Computed values

A 2D sheet of NiO2 (biaxial in-plane strain ε = +3%) was studied in hybrid DFT (HSE06) (remark: doubtful: the step to a band edge, which was taken from another method's bands, may not hold here), where its ionization energy equals 9.52 eV.
A 2D sheet of Ge2S3Se was studied in DFT-LDA (remark: doubtful), where its ionization energy equals 6.12 eV.
A 2D sheet of HfSn2SSe5 (ε = +1% along the shortest lattice translation, zero transverse strain) was studied in HSE06@PBE (remark: doubtful), where its ionization energy equals 6.52 eV.
Within DFT-LDA, a 2D sheet of Bi2Te3 is found to have an ionization energy of 5.56 eV.
A sheet of SnPtSe4 (-2% biaxial strain in its plane) was studied in DFT (PBEsol), where its ionization energy equals 5.28 eV.
A 2D sheet of In2Sb2STe5 (at the lattice parameters of Bi2Sb2STe5) was studied in DFT (PBE) (remark: doubtful), where its ionization energy equals 5.51 eV.
Within DFT (PBE), a 2D sheet of In2TeSe (biaxial in-plane strain ε = +2%) (remark: doubtful) is found to have an ionization energy of 5.42 eV.
A sheet of ScSnSbS4 was studied in DFT (r2SCAN) (remark: doubtful), where its ionization energy equals 5.37 eV.
A 2D sheet of W2SSe3 (uniaxial strain εyy = +2%, y in-plane and ⊥ shortest lattice vector) was studied in SCAN (remark: doubtful), where its ionization energy equals 5.33 eV.
Within DFT (PBE), a 2D sheet of Li3Ga2FeS6 (remark: not the ground state) is found to have an ionization energy of 6.29 eV.
Within PBE+rVV10L, a sheet of InSbSeTe2 (remark: doubtful) is found to have an ionization energy of 4.88 eV.
Within WC, a 2D sheet of SnS2 is found to have an ionization energy of 6.76 eV.
Within hybrid DFT (HSE06), a 2D sheet of BiSbTe3 is found to have an ionization energy of 5.35 eV.
A sheet of NiIBr was studied in DFT (PBE) (remark: doubtful), where its ionization energy equals 5.01 eV.
A 2D sheet of TiCl3 was studied in DFT (PBE), where its ionization energy equals 5.17 eV.
A 2D sheet of InSe was studied in DFT (PBE), where its ionization energy equals 5.95 eV.
Within DFT (PBEsol), a sheet of As4P3Br3 (+1.2% uniaxial strain along a shortest lattice vector) (remark: doubtful) is found to have an ionization energy of 5.42 eV.
A 2D sheet of Ge2SSe was studied in rev-vdW-DF2, where its ionization energy equals 4.84 eV.
Within PW91, a 2D sheet of ZrAsBr (εyy = +2.4%, other strain components zero, y in-plane and ⊥ shortest lattice vector) (remark: doubtful) is found to have an ionization energy of 5.30 eV.
A sheet of Sb2Se3 was studied in DFT (PBEsol), where its ionization energy equals 5.16 eV.
Within DFT (PBEsol), a 2D sheet of ZrSe3 (biaxial in-plane strain ε = +1.6%) is found to have an ionization energy of 5.37 eV.
A 2D sheet of AlNbAs2Br2 was studied in PBE+SOC (remark: doubtful), where its ionization energy equals 5.37 eV.
A sheet of InTe was studied in rSCAN, where its ionization energy equals 5.69 eV.
Within WC, a 2D sheet of SnGeO2 (uniaxial ε = +1.2% along the shortest lattice translation) is found to have an ionization energy of 5.37 eV.
A 2D sheet of Sb2S3 (uniaxial ε = +4.8% along the shortest lattice translation) was studied in MS2, where its ionization energy equals 5.87 eV.
Within hybrid DFT (HSE06), a 2D sheet of H3OBr is found to have an ionization energy of 8.32 eV.
Within HSE06@PBE, a 2D sheet of BiSbSeTe2 (uniaxial ε = +3% along the shortest lattice translation) is found to have an ionization energy of 5.43 eV.
A sheet of PbO (+0.5% biaxial strain in its plane) was studied in HSE06@PBE, where its ionization energy equals 5.46 eV.
A 2D sheet of Sn2PtSSe5 (biaxial in-plane strain ε = +3%) was studied in DFT (PBEsol) (remark: doubtful), where its ionization energy equals 5.94 eV.
A 2D sheet of Hf2S3Se was studied in DFT (r2SCAN), where its ionization energy equals 6.26 eV.
A sheet of ZrSe2 (+6% uniaxial strain in its plane, at right angles to a shortest lattice vector) was studied in HSE06@PBE, where its ionization energy equals 5.95 eV.
Within DFT (PBE), a 2D sheet of NbWReS6 is found to have an ionization energy of 5.74 eV.